Calculated properties

According to HSE, Ga4P2AsSb (space group P-4m2) has a theoretical direct gap Eg,dir of 1.311 eV.